DFT results

Task: estimate the PW91 result for ordered YAl2.5In0.5N4 [#166].
Answer: volume per atom 10.7 Å3/atom

Task: estimate the PBE+D3(BJ) result for ordered In0.5Al0.5S0.375Se0.625 [#6].
Answer: D_calc 4.256 g/cm3, nearest-neighbor distance averaged over all atoms 2.460 Å, a 6.605 Å, unit-cell parameter b 3.808 Å, c lattice constant 16.42 Å and β (conventional cell) 90.31 deg